Calculations on the aqueous cleavage of the Si-C bond of Si(OH)3-CH=CH2 (a cluster model of a low-k film, as made or after a plasma) by acid hydrolysis with H3O⁺ (3 additional explicit water molecules, 1 M etchant, direct pathway without adduct formation) with DLPNO-CCSD(T)/CBS//B3LYP-D4 plus ωB97M-V/SMD solvation (remark: this method missed its lab check; probably too high, as the hydronium must stay beside the bond) yield a G_rel of the reactant complex (RC) at 25 °C, with the infinitely separated reactants set to zero of 30.5 kJ mol⁻¹, a TS1 Gibbs energy minus the sum of the isolated reactant Gibbs energies (H transfer, T = 25 °C) of 148.7 kJ mol⁻¹, a Gibbs energy of the uncleaved intermediate referenced to infinitely separated reactants at 25 °C of 98.2 kJ mol⁻¹, a Gibbs energy of the second transition state relative to the separated reactants (Si-O forms and Si-C breaks, 25 °C) of 104.7 kJ/mol and a Gibbs free energy of the product complex relative to the separated reactants at 25 °C of -53.7 kJ mol⁻¹.
Calculations on N at the bcc Mo Σ9 (221)[1-10] symmetric tilt GB (ground-state interstitial site, Γ = 1/0.89 atoms/nm²) with r2SCAN meta-GGA (remark: this method missed its lab check) yield a segregation energy with respect to the interstitial solute in bulk Mo (negative if bound) of -2.38 eV.
With PBE0-D3(BJ)//ωB97X-D3(BJ), we obtain for gaseous ZnH(CF3) (name: hydrido(trifluoromethyl)zinc) (remark: not checked against measurements) a vertical ionization potential of 10.83 eV, an adiabatic IE of 9.96 eV, an adiabatic electron affinity (EA_a) of 0.32 eV and an anion vertical detachment energy of 1.30 eV.
Calculations on the gas-phase protolysis Ir(C2H4)2Cp + CH3OH → Ir(C2H4)2(CH3O) + CpH with PW6B95-D3(BJ)//ωB97X-D3(BJ) (remark: the same calculation in ωB97M-V missed its lab check on activation energies; the saddle lies below the separated products) yield an activation enthalpy at 298 K relative to the separated reactants on the singlet surface of 124.0 kJ mol⁻¹.
With rev-vdW-DF2//r2SCAN+rVV10, we obtain for the reconstructed hydroxylated (0001) surface of hexagonal La2O3, carrying OH groups, following adsorption of 1.7 HF per nm² (1.20 nm² slab cell) (remark: a rebuilt layer, which a real surface needn't reach) a change in vacuum level on surface modification, aligned to the potential in the slab interior of 0.28 eV.
With r2SCAN + transition-state theory with a kT/h prefactor, we obtain for near-interfacial V_O in an amorphous Al2O3/InGaZn4O7 bilayer, both layers amorphous (2.1 Å into the amorphous Al2O3 from interface 2, total charge +1, reaction: H in the O vacancy → the vacancy + H on a nearby anion) (remark: one path at one site in one model; not checked against measurements) a log10 kr (s⁻¹, ZPE-corrected, T = 125 °C) of 1.7 and a log10 kr (s⁻¹, ZPE-corrected, T = 400 °C) of 6.5.
Calculations on the etch step *ReF2 + *F → ReF3(g) (the Re is an adatom, and takes F from the terrace) on F-covered Re(0001) (1.0 F atoms per nm² on the terrace) (1.05 nm² slab cell) with rev-vdW-DF2//r2SCAN+rVV10 (remark: not checked against measurements; the open-shell product is less sure) yield a reaction energy to the separated products of 4.86 eV and a product desorption energy of 4.89 eV.
With HSE06 on r2SCAN geometries, we obtain for an O vacancy (charge +1) in amorphous Ga-Zn-O with Ga:Zn = 1:1 (remark: not checked against measurements; a learned potential made the glass; such forms are almost never the stable ones; some sites may ionize in a larger cell; some sites aren't minima in HSE06) a mean overall electron spin resonance rms line width due to In, Ga and H hyperfine structure across 36 sites of 68.0 mT, a minimum standard deviation of the full EPR spectrum due to In, Ga and H hyperfine coupling among 36 sites of 2.1 mT, a largest overall EPR linewidth (standard deviation) from In, Ga and H hyperfine interactions across 36 sites of 173.3 mT and a 1σ variation in the total rms hyperfine broadening of the ESR spectrum by In, Ga and H nuclei over 36 sites of 44.6 mT.
With rev-vdW-DF2, we obtain for substitutional As at the Ta site 1.2 Å below the Si-terminated TaSi2(10-12) surface (remark: this method missed its lab check on pure metals; metastable, as the impurity lies lower away from the site; reference state: metastable, as a structure with a displaced host atom lies lower) a seg. energy (ref. like site at depth 4.2 Å, negative favors this site) of -1.72 eV.
Calculations on one impact of a neutral 5 eV F atom on bare monoclinic HfO2(-111) (incident along the normal, on a line that passes 0.80 Å from O 1.2 Å below the top and 1.59 Å from Hf 1.2 Å below the top, slab at 0 K, at the moment of the greatest force on the projectile) with PBEsol on r2SCAN geometries (remark: not checked against measurements; one trajectory, not a mean) yield a potential energy V (zero for the slab at rest with the projectile far away) of 1.45 eV.
Calculations on the reaction cyclo[CH2CH2CH2CH2CH2CH2]* → cyclo[CH2CH2CH2CH2CH2CH]* + H* on Al-terminated γ-TiAl(110) with optB88-vdW//rev-vdW-DF2 (remark: not checked against measurements) yield a reaction energy E_rxn, non-interacting separate adsorbates of 0.23 eV.
Calculations on rs-MgO (16-f.u. supercell, 8 Mg replaced with Be) (space group P1, single quasi-random configuration, relaxed stress-free cell, referred to pseudocubic axes a ≤ b ≤ c) with GGA-PBEsol (remark: not checked against measurements; the rock-salt cell is probably only metastable) yield an a-axis lattice constant of 4.091 Å, a cell parameter along the b axis of 4.096 Å, a lattice constant c of 4.297 Å, a V_cell/Z of 17.96 Å³ and a largest absolute difference between a cell angle and 90° of 3.5 degrees.
Calculations on an O atom (bonded to C; O-C 1.17 Å; one of 3 alike) of intact adsorbed Mo(CO)6 on clean Ir(111) surface (coverage 0.98 × 10¹⁴ cm⁻²) with PBEsol ΔSCF on r2SCAN+rVV10 geometries (remark: its lab check passed, but had no case like this; at best metastable, as a reacted form is lower) yield an O 1s binding energy (referenced to the Fermi level, calibrated to one measured line) of 531.21 eV.
With transition-state theory on optB88-vdW//r2SCAN+rVV10, we obtain for the reaction HfI4 → HfI3* + I* on clean Cu(111) surface (lateral cell area 0.88 nm², under 10 Pa of gas) (remark: r2SCAN+rVV10 missed its lab check on sticking probabilities; the product can fall back, so it assumes a further step that takes 1 s) a common logarithm of the net per-site reaction rate in s⁻¹ at 150 °C, competition from other reactions ignored of 0.8, a common logarithm of the net per-site reaction rate in s⁻¹ at 250 °C, competition from other reactions ignored of 0.7, a common logarithm of the net per-site reaction rate in s⁻¹ at 350 °C, competition from other reactions ignored of 0.6 and a common logarithm of the net per-site reaction rate in s⁻¹ at 450 °C, competition from other reactions ignored of 0.4.
With rev-vdW-DF2//r2SCAN+rVV10, we obtain for the reaction In(NMe2)* + F* + Ga(NMe2)3(g) → In(NMe2)2* + GaF(NMe2)2(g) at a top In atom (originally bonded to 3 O and 3 F) on fluorinated bixbyite In2O3(111) with 3.4 F/nm² (1.78 nm² slab cell) (remark: not checked against measurements; a state may be metastable) a reaction energy of ligand uptake of 0.40 eV.
With ωB97M-V//PBE0-D3(BJ), we obtain for the gas-phase reaction Si(CH3)3(N(C(CH3)(NCH3))(CH3)) → HMe-amd + Si(CH2)(CH3)2 (HMe-amd: N,N'-dimethylacetamidine) (remark: not checked against measurements) an enthalpy change for the reaction at 298 K of 265.6 kJ mol⁻¹.